DFT results

Ba2Ge5Si3O18 (space group P-6); Meep, on r2SCAN with the gap of HSE06; wire-grid extinction ratio at 193 nm 1.7 dB; wire-grid transmittance at 193 nm 86 %
B2 ScPt, gap: HSE06, wavelength: 193, period: 100, width: 30, height: 150; Meep, on r2SCAN; wire-grid extinction ratio at 193 nm 20.4 dB; wire-grid transmittance at 193 nm 35 %
orthorhombic Ba<sub>2</sub>U<sub>2</sub>O<sub>7</sub> (barium uranium oxide) (space group No. 74), gap: own, wavelength: 193, period: 100, width: 30, height: 150; Meep, on r2SCAN; wire-grid extinction ratio at 193 nm 30.7 dB; wire-grid transmittance at 193 nm 31 %
orthorhombic intermetallic Mn<sub>6</sub>CoRu (space group No. 65); Meep, on r2SCAN; wire-grid extinction ratio at 193 nm 12.7 dB; wire-grid transmittance at 193 nm 27 %
bcc tantalum; Meep, on r2SCAN; wire-grid extinction ratio at 193 nm 20.9 dB; wire-grid transmittance at 193 nm 47 %
Mg4Pd3Cu (space group R-3m); Meep, on r2SCAN; wire-grid extinction ratio at 193 nm 4.8 dB; wire-grid transmittance at 193 nm 18 %
Tb5Mg24 (space group I-43m); Meep, on r2SCAN; wire-grid extinction ratio at 193 nm -0.1 dB; wire-grid transmittance at 193 nm 24 %
orthorhombic intermetallic BaZnIn (space group No. 62); Meep, on r2SCAN; wire-grid extinction ratio at 193 nm 2.4 dB; wire-grid transmittance at 193 nm 19 %
La3As2O (space group Pnma); Meep, on r2SCAN+rVV10; wire-grid extinction ratio at 193 nm 24.3 dB; wire-grid transmittance at 193 nm 29 %
orthorhombic SrCuN (strontium copper nitride) (space group No. 62); Meep, on r2SCAN+rVV10 with the gap of HSE06; wire-grid extinction ratio at 193 nm 16.5 dB; wire-grid transmittance at 193 nm 27 %
orthorhombic intermetallic CaIrGa (space group No. 62); Meep, on r2SCAN; wire-grid extinction ratio at 193 nm 14.3 dB; wire-grid transmittance at 193 nm 25 %
Tl2PbO4 (space group Fd-3m); Meep, on r2SCAN with the gap of HSE06; wire-grid extinction ratio at 193 nm 45.6 dB; wire-grid transmittance at 193 nm 28 %
KNaMg2Si4O10F2 (space group C2/m); Meep, on r2SCAN with the gap of HSE06; wire-grid extinction ratio at 193 nm 0.1 dB; wire-grid transmittance at 193 nm 97 %
tetragonal intermetallic RbMg<sub>4</sub>Bi<sub>3</sub> (space group No. 123); Meep, on r2SCAN+rVV10 with the gap of HSE06; wire-grid extinction ratio at 193 nm 8.0 dB; wire-grid transmittance at 193 nm 26 %
A15 V<sub>3</sub>Ge (space group No. 223), gap: HSE06, wavelength: 193, period: 100, width: 30, height: 150; Meep, on r2SCAN; wire-grid extinction ratio at 193 nm 22.3 dB; wire-grid transmittance at 193 nm 30 %
maslovite (BiPtTe); Meep, on r2SCAN+rVV10; wire-grid extinction ratio at 193 nm 16.0 dB; wire-grid transmittance at 193 nm 28 %
monoclinic Cr<sub>2</sub>Ta<sub>2</sub>O<sub>11</sub> (chromium tantalum oxide) (space group No. 11), gap: G0W0, wavelength: 193, period: 100, width: 30, height: 150; Meep, on r2SCAN+U with the gap of G0W0 from r2SCAN; wire-grid extinction ratio at 193 nm 37.4 dB; wire-grid transmittance at 193 nm 26 %
orthorhombic chromium vanadate (space group No. 63); Meep, on r2SCAN+U with the gap of HSE06; wire-grid extinction ratio at 193 nm 35.2 dB; wire-grid transmittance at 193 nm 24 %
α-tin monoselenide (space group No. 62); Meep, on r2SCAN+rVV10 with the gap of HSE06; wire-grid extinction ratio at 193 nm 14.5 dB; wire-grid transmittance at 193 nm 31 %
pyrite-type gold diantimonide; Meep, on r2SCAN; wire-grid extinction ratio at 193 nm 10.7 dB; wire-grid transmittance at 193 nm 26 %
hexagonal intermetallic CaNi<sub>2</sub>Al (space group No. 194); Meep, on r2SCAN; wire-grid extinction ratio at 193 nm 12.1 dB; wire-grid transmittance at 193 nm 25 %
cubic AgCr<sub>2</sub>Te<sub>4</sub> (silver chromium telluride) (space group No. 227); Meep, on r2SCAN; wire-grid extinction ratio at 193 nm 20.0 dB; wire-grid transmittance at 193 nm 27 %
GdNiGa3 (space group I4mm); Meep, on r2SCAN; wire-grid extinction ratio at 193 nm 15.0 dB; wire-grid transmittance at 193 nm 31 %
triclinic Fe<sub>9</sub>Ga<sub>7</sub>O<sub>24</sub> (iron gallium oxide) (space group No. 1); Meep, on r2SCAN+U with the gap of HSE06; wire-grid extinction ratio at 193 nm 28.8 dB; wire-grid transmittance at 193 nm 31 %